First-principles data

When tungsten substituting for gallium near the interface of amorphous Al2O3 on amorphous InGaZnO4 (6.7 Å into the amorphous InGaZnO4 from interface 1) is calculated with DFT-HSE06 (remark: one site in one model; shallow levels aren't counted; includes a wider rearrangement of the stack), the stable charge across the gap of amorphous InGaZnO4 is 3 e. When oxygen vacancy (V_O) close to the interface between amorphous SiO2 and amorphous InGaZnO4 (0.3 Å into the amorphous SiO2 from interface 1) is calculated with DFT-HSE06 (remark: one site in one model; shallow levels aren't counted; a nearby site is lower; a lower state of another sort isn't counted), the stable charge across the gap of amorphous InGaZnO4 is 2 e. We ran TASK on interstitial H near the a-HfO2/a-InGaZnO4 interface (0.5 Å into the amorphous HfO2 from interface 1, bonded to 1 O at charge +1, bonded to 1 In + 1 Zn at charge -1) (remark: one site in one model; shallow levels aren't counted) and found that its stable charge across the gap of amorphous InGaZnO4 is 1 e.